Calculated properties

Crystal, Space group, Case, Functional, Remark, Result, experiment
NbTi2Hf2N5, Imm2, -, PBE, -, density of states within about 0.2 eV of the Fermi level 0.424 states/eV per atom, -
AuPt, R-3m, -, PBEsol, -, density of states within about 0.2 eV of the Fermi level 0.578 states/eV per atom; mean Fermi velocity 6.578 10⁵ m/s, -
(0 1 0) RbCs2 surface, Fmmm, 15.1 Å thick, PBEsol, doubtful, density of states within about 0.2 eV of the Fermi level 1.189 states/eV per atom, -
(0001) C40 vanadium disilicide surface, -, 10.6 Å thick, RPBE, -, density of states within about 0.2 eV of the Fermi level 0.556 states/eV per atom; spin polarisation near the Fermi level -8.65 %; largest spin moment on one atom 1.169 μB, -
(1 1 1) Zn3V surface, Pm-3m, 4.3 Å thick, AM05, -, density of states within about 0.2 eV of the Fermi level 1.073 states/eV per atom, -
Au, Fm-3m, "(111) surface, 9.4 Å film", PBE+SOC, -, density of states within about 0.2 eV of the Fermi level 0.311 states/eV per atom, -
(1 0 0) IrLaSi3 surface, I4mm, 8.5 Å thick, PBEsol, -, density of states within about 0.2 eV of the Fermi level 0.470 states/eV per atom, -
CdGePAs, R3m, -, PBEsol, -, density of states within about 0.2 eV of the Fermi level 0.198 states/eV per atom, -
(1 0 0) CoFeTe2 surface, Imm2, 5.9 Å thick, RPBE, doubtful, density of states within about 0.2 eV of the Fermi level 0.759 states/eV per atom; spin polarisation near the Fermi level -4.39 %; largest spin moment on one atom 2.095 μB, -
(0 1 0) NiCoB2 surface, Amm2, 8.6 Å thick, PBE, -, density of states within about 0.2 eV of the Fermi level 0.514 states/eV per atom, -
(1 1 0) NiCo surface, P4/mmm, 5.2 Å thick, LDA (VWN), -, density of states within about 0.2 eV of the Fermi level 1.641 states/eV per atom; spin polarisation near the Fermi level -73.29 %; largest spin moment on one atom 1.842 μB, -
L12 Fe3Pt, Pm-3m, -, revPBE, -, density of states within about 0.2 eV of the Fermi level 1.095 states/eV per atom; mean Fermi velocity 2.902 10⁵ m/s; spin polarisation near the Fermi level -66.46 %; largest spin moment on one atom 2.746 μB, "ordered moment 2.7 μB (Cu3Au type, for Fe, 4.2 K, atomically ordered)"
Cu (copper), -, "(001) slab, approximately 11 Å thick, with Pt on the outermost Cu sites", optB86b-vdW, -, density of states within about 0.2 eV of the Fermi level 0.673 states/eV per atom, -
(1 1 0) AlPdHf surface, F-43m, 10.9 Å thick, LDA, -, density of states within about 0.2 eV of the Fermi level 1.225 states/eV per atom, -
(0 0 1) Bi2Ni surface, C2/m, 5.5 Å thick, PBE, -, density of states within about 0.2 eV of the Fermi level 0.510 states/eV per atom, -
(0 0 1) cubic GaV4S8 surface, -, 9.6 Å thick, r²SCAN, -, density of states within about 0.2 eV of the Fermi level 0.139 states/eV per atom; spin polarisation near the Fermi level -77.51 %; largest spin moment on one atom 1.463 μB, -